Task: estimate the DFT (r2SCAN) result for an In atom (with a share of the trapped electrons; neighbours O at 2.15, 2.17, 2.25 and 2.30 Å; nearest metal Ga at 2.76 Å; 2.13 Å from the defect) at an O vacancy with one H 3.9 Å away (charge -1; as H on metal; the missing O was bonded to 2 Ga and 1 Zn; the metals nearest to the vacant site are Ga at 1.3 Å, Ga at 2.1 Å, In at 2.1 Å, Ga at 3.3 Å and Ga at 3.4 Å) in non-crystalline In–Ga–Zn oxide with [In]:[Ga]:[Zn] = 1:2:1 (remark: a learned potential made the glass; metals trap two of the electrons, and in HSE06 such forms are almost never as stable as charge +1).
Answer: gain of s electrons in the atom's sphere (relative to the same atom without the defect) 0.14

Q: What does HSE06 ΔSCF on r2SCAN geometries give for an O atom (neighbours In at 2.08 Å (which has 5 O), In at 2.12 Å (5 O), In at 2.21 Å (6 O), Zn at 2.25 Å (5 O); 3.72 Å from the defect) at an O vacancy holding two H (charge 0; as two H on metals; the missing O was bonded to 3 In; nearest metals In at 1.8 Å, In at 2.3 Å, In at 2.4 Å, In at 3.1 Å and In at 3.3 Å) in non-crystalline In-Zn oxide of metal composition In:Zn = 5:1 (remark: not checked against measurements; a learned potential made the glass)?
A: The core-level O 1s binding-energy shift (relative to its element's mean in the defect-free film) is -0.30 eV.

Q: What does harmonic transition-state theory on r2SCAN+rVV10//rev-vdW-DF2 give for the AlH(CH$_{3}$)$_{2}$Cl* → Al(CH$_{3}$)$_{2}$Cl* + H* step on the (101) face of Al/Cu-terminated θ-CuAl$_{2}$ (remark: the same calculation in rev-vdW-DF2 missed its lab check on barriers; a bond is so stretched that an adsorbate may be little more than its pieces; no saddle was found on the path)?
A: The log10 of the forward rate constant in s⁻¹ (200 °C) is 9.7, the log10 of the forward rate constant in s⁻¹ (300 °C) is 10.3 and the log10 of the forward rate constant in s⁻¹ (400 °C) is 10.8.

Task: estimate the RPBE//rev-vdW-DF2 result for an adlayer of iPr-amd on Al/Cu-terminated η2-CuAl(001) (axes b < c < a) (1.48 nm² cell, iPr-amd: N,N'-diisopropylacetamidinate) (remark: not checked against measurements).
Answer: mean formation energy per adsorbate (0.7 per nm², against CH4(g), NH3(g) and H2(g)) 7.56 eV, mean formation energy per adsorbate (1.4 per nm², against CH4(g), NH3(g) and H2(g)) 7.66 eV and mean formation energy per adsorbate (2.0 per nm², against CH4(g), NH3(g) and H2(g)) 8.75 eV